Calculated properties

According to DD-PBE0 on HSE06 geometries, a cadmium-on-indium substitution ($\mathrm{Cd_{In}}$) in bixbyite In$_2$O$_3$ in No. 206 (charge +1, spin 1, on the In site with 6 O at a mean 2.19 Å, about C2 symmetry, nucleus: In with 6 O at 2.13 to 2.19 Å, 2.19 Å from the atom with the most spin, mean of 2 alike) (remark: a lower, rearranged state exists) has an e²Qq/h of ¹¹⁵In of -103 MHz and a local spin population from Voronoi analysis of -0.008 electrons.